## am-SiO2 with a surface OH concentration of 4.1 per nm², surface O atom (bonded to Si; accepting an H bond from N, accepting an H bond from O; 0.2 Å below the adsorbate-free surface's top heavy atom) beside reacted NMe3 (turned into C3H10N (with H from the slab, with no bond to the surface)), coverage 0.69 per nm²
PBEsol ΔSCF on r2SCAN+rVV10 geometries results
remark: its lab check passed, but had no case like this; one small patch, and a learned potential made the glass; the surface is metastable, as it has a lower form; other products may be lower
EB(O 1s) (adsorbate-free surface E_vac = 0, calibrated to one experimental line): 536.12 eV
O 1s CLS relative to the substrate component: -2.04 eV

## hydroxylated m-ZrO2(-111) slab with 4.5 bridge-bonded OH per nm² of surface, O atom (in C6H18N3O3Zr; bonded to 2 O) of the adsorbed product of the step O-Zr(NMe2)3* + O3 → O-Zr(NMe2)2(NMeCH2-OOOH)* (earlier: Zr(NMe2)4 binds at O-H and loses NMe2 as HNMe2), coverage 0.75 per nm²
PBEsol ΔSCF on r2SCAN+rVV10 geometries results
remark: its lab check passed, but had no case like this; the product may have lower forms; less sure, as electrons probably drifted into a level that the hole pulls down
EB(O 1s) (adsorbate-free surface E_vac = 0, calibrated to one experimental line): 539.53 eV
O 1s CLS relative to the substrate component: 4.70 eV

## am-InGaZnO4 with a surface OH concentration of 6.9 per nm², O atom (bonded to C, and to Ga of the surface; accepting an H bond from O) of intact adsorbed hexafluoroacetylacetone (enol), coverage 0.86 per nm²
PBEsol ΔSCF on r2SCAN+rVV10 geometries results
remark: its lab check passed, but had no case like this; one small patch, and a learned potential made the glass; the surface is metastable, as it has a lower form; at best metastable, as a reacted form is lower; a bond of the surface opens
EB(O 1s) (adsorbate-free surface E_vac = 0, calibrated to one experimental line): 536.89 eV
O 1s CLS relative to the substrate component: 2.24 eV

## clean (111) surface of iridium, O atom (bonded to H and C, and to Ir of the surface) of intact adsorbed EtOH, coverage 0.98 per nm²
PBEsol ΔSCF on r2SCAN+rVV10 geometries results
binding energy of the O 1s photoemission line (zero at the Fermi level, calibrated using one measured line): 532.66 eV

## am-HfO2 with a surface OH concentration of 6.7 per nm², surface O atom (bonded to H and 3 Hf; 2.5 Å below the adsorbate-free surface's top heavy atom) beside reacted HCOOH (split into CHO2 (on Hf) and H (on O)), coverage 0.84 per nm²
PBEsol ΔSCF on r2SCAN+rVV10 geometries results
remark: its lab check passed, but had no case like this; one small patch, and a learned potential made the glass; other products may be lower
EB(O 1s) (adsorbate-free surface E_vac = 0, calibrated to one experimental line): 536.76 eV
O 1s CLS relative to the substrate component: 2.25 eV

## gaseous (3-aminopropyl)triethoxysilane (APTES), O atom (bonded to C and Si; one of 3 alike), isolated molecule
HSE06 ΔSCF on r2SCAN+rVV10 geometries results
O 1s XPS binding energy on the vacuum scale with single-line experimental calibration: 537.28 eV
O 1s binding energy shift relative to O bonded to 2 H in gas-phase H2O: -2.62 eV

## clean (110) surface of tungsten, O atom (bonded to C, and to 2 W of the surface) of intact adsorbed acetic acid, coverage 0.88 per nm²
RPBE ΔSCF on r2SCAN+rVV10 geometries results
remark: its lab check passed, but had no case like this; at best metastable, as a reacted form is lower
binding energy of the O 1s photoemission line (zero at the Fermi level, calibrated using one measured line): 531.61 eV

## gaseous acetic acid (AcOH), O atom (bonded to C), isolated molecule
HSE06 ΔSCF on r2SCAN+rVV10 geometries results
O 1s XPS binding energy on the vacuum scale with single-line experimental calibration: 538.20 eV
O 1s binding energy shift relative to O bonded to 2 H in gas-phase H2O: -1.70 eV

## clean NiSi(010) (Pnma setting, b the shortest axis), O atom (bonded to H and C, and to Ni of the surface) of intact adsorbed EtCOOH, coverage 0.89 per nm²
RPBE ΔSCF on r2SCAN+rVV10 geometries results
remark: its lab check passed, but had no case like this; the thin slab distorts; the surface is metastable, as it has a lower form; at best metastable, as a reacted form is lower; a bond of the surface opens
binding energy of the O 1s photoemission line (zero at the Fermi level, calibrated using one measured line): 532.33 eV

## 4H-SiC(0001), with one H on each top Si atom, O atom (in OH; bonded to H, and to Si of the surface; donating an H bond to O) of reacted O3 (split into OH (with H from the slab, on Si) and HO2 (with H from the slab, on Si)), coverage 1.02 per nm²
PBEsol ΔSCF on r2SCAN+rVV10 geometries results
remark: other products may be lower
EB(O 1s) (adsorbate-free surface E_vac = 0, calibrated to one experimental line): 536.90 eV

## hydroxyl-covered β-Ga2O3(010) slab with 5.8 terminal and 5.8 bridging OH per nm² of surface, surface O atom (bonded to 2 Ga, and to Ga of the adsorbate; 1.7 Å below the adsorbate-free surface's top heavy atom) beside the adsorbed product of the step O-H* + GaMe3 → O-GaMe2* + CH4, coverage 0.73 per nm²
HSE06 ΔSCF on r2SCAN+rVV10 geometries results
remark: its lab check passed, but had no case like this; the product may have lower forms
EB(O 1s) (adsorbate-free surface E_vac = 0, calibrated to one experimental line): 535.98 eV
O 1s CLS relative to the substrate component: 0.22 eV

## β-Si3N4(0001) surface with 6.0 NH2 and 6.0 NH groups per nm², O atom (bonded to C and Al; accepting 2 H bonds from N) of intact adsorbed AlMe2(OiPr), coverage 0.67 per nm²
HSE06 ΔSCF on r2SCAN+rVV10 geometries results
remark: its lab check passed, but had no case like this
EB(O 1s) (adsorbate-free surface E_vac = 0, calibrated to one experimental line): 534.56 eV

## amorphous Al2O3 between TiN(001) electrodes with 5.2 more O per nm², added O atom (bonded to 5 Ti at 2.06 to 2.25 Å; in the electrode's outer plane) at O on N's site (in the electrode's outer plane) in a stack
r2SCAN ΔSCF results
remark: atoms' shifts narrowly missed their lab check; one small model of the interface; the stack has a lower, rebuilt form; the oxide's binding energies are probably too high
oxygen 1s photoelectron binding energy Eb below the Fermi level, calibrated to one experimental reference line: 530.60 eV

## Ru(0001)-(2×2) with 0.25 ML of O in hcp sites, O atom (bonded to C and Hf; one of 2 alike) of intact adsorbed Hf(OMe)4, coverage 0.99 per nm²
r2SCAN ΔSCF on r2SCAN+rVV10 geometries results
remark: its lab check passed, but had no case like this
binding energy of the O 1s photoemission line (zero at the Fermi level, calibrated using one measured line): 531.04 eV

## α-Al2O3 (0001) (hydroxylated, bridging OH: 15.3 nm⁻²), surface O atom (bonded to H and 2 Al, and to Ta of the adsorbate; donating 2 H bonds to O; level with the adsorbate-free surface's top heavy atom; O-Al 1.88 to 2.02 Å, O-adsorbate Ta 2.30 Å) beside the adsorbed product of the step O-H* + TaCl5 → O-TaCl4* + HCl, coverage 0.73 per nm²
HSE06 ΔSCF on r2SCAN+rVV10 geometries results
remark: its lab check passed, but had no case like this; the product may have lower forms
EB(O 1s) (adsorbate-free surface E_vac = 0, calibrated to one experimental line): 535.95 eV
O 1s CLS relative to the substrate component: 1.80 eV

## La-incorporated HfO2/SiO2 on Si(001), mean line of the regular O atoms inside the amorphous SiO2 on the channel's lower face in a stack
r2SCAN ΔSCF on HSE06 geometries results
remark: one small model of the interface; includes this model's interface dipole
O 1s binding energy relative to the Si valence band maximum, calibrated to one experimental peak: 532.21 eV

## hydroxylated tetragonal SrTiO3(001), SrO-ended, with 3.3 OH that bridge two Sr and 3.3 lattice OH per nm², surface O atom (bonded to Ti and 4 Sr; 1.6 Å below the surface's top heavy atom; one of 4 alike)
r2SCAN ΔSCF on r2SCAN+rVV10 geometries results
remark: its lab check passed, but had no case like this; the real surface's full reconstruction is left out; the surface is metastable, as it has a lower form
O 1s XPS binding energy on the vacuum scale with single-line experimental calibration: 532.22 eV
O 1s CLS relative to the substrate component: -0.26 eV
initial-state component of the O 1s binding energy shift with respect to the substrate line: -0.30 eV
core-hole screening contribution to the O 1s BE shift relative to the substrate signal: 0.04 eV

## unpassivated germanium (100) in the p(2×2) tilted-dimer structure, O atom (bonded to 3 Ge of the surface) of reacted O3 (split into O (on Ge) and O2 (on Ge)), coverage 0.78 per nm²
HSE06 ΔSCF on r2SCAN+rVV10 geometries results
remark: other products may be lower
EB(O 1s) (adsorbate-free surface E_vac = 0, calibrated to one experimental line): 535.68 eV

## clean (100)-oriented MgO surface, O atom (bonded to H and C, and to Mg of the surface) of intact adsorbed HCOOH, coverage 0.71 per nm²
r2SCAN ΔSCF on r2SCAN+rVV10 geometries results
remark: at best metastable, as a reacted form is lower
EB(O 1s) (adsorbate-free surface E_vac = 0, calibrated to one experimental line): 537.19 eV
O 1s CLS relative to the substrate component: 3.32 eV
initial-state component of the O 1s binding energy shift with respect to the substrate line: 2.35 eV
core-hole screening contribution to the O 1s BE shift relative to the substrate signal: 0.97 eV

## bare CoSi2(111), ending in a Si-Co-Si trilayer, O atom (bonded to C, and to Si of the surface; O-C 1.28 Å, O-surface Si 1.82 Å) of intact adsorbed W(CO)6, coverage 0.91 per nm²
RPBE ΔSCF on r2SCAN+rVV10 geometries results
remark: its lab check passed, but had no case like this; partly dissociated, with a bond stretched by over 18%; at best metastable, as a reacted form is lower
binding energy of the O 1s photoemission line (zero at the Fermi level, calibrated using one measured line): 532.07 eV

## clean (100)-oriented TiN surface, O atom (in C5H9O2; bonded to C, and to Ti of the surface; one of 2 alike) of reacted tBuCOOH (split into C5H9O2 (on Ti) and H (on Ti)), coverage 0.86 per nm²
PBEsol ΔSCF on r2SCAN+rVV10 geometries results
remark: its lab check passed, but had no case like this; other products may be lower
binding energy of the O 1s photoemission line (zero at the Fermi level, calibrated using one measured line): 531.96 eV

## amorphous SiO2 on β-Ga2O3(010), mean line of the regular O atoms inside the β-Ga2O3 in a stack
HSE06 ΔSCF results
remark: one small model of the interface
core-level O 1s binding energy (from the valence band maximum of β-Ga2O3, calibrated to one measured line): 527.87 eV

## clean (10-10)-oriented AlN surface, O atom (in C3H7O; bonded to C, and to Al of the surface) of reacted iPrOH (split into C3H7O (on Al) and H (on N)), coverage 1.08 per nm²
PBEsol ΔSCF on r2SCAN+rVV10 geometries results
remark: its lab check passed, but had no case like this; other products may be lower
EB(O 1s) (adsorbate-free surface E_vac = 0, calibrated to one experimental line): 535.56 eV

## fluorinated hexagonal La2O3(0001), with 15.0 F per nm², surface O atom (bonded to 3 La; 2.8 Å below the surface's top heavy atom; one of 2 alike)
HSE06 ΔSCF on r2SCAN+rVV10 geometries results
remark: its lab check passed, but had no case like this; one of several forms of this termination; the surface is metastable, as it has a lower form; a little less sure, as it converged slowly
O 1s XPS binding energy on the vacuum scale with single-line experimental calibration: 534.02 eV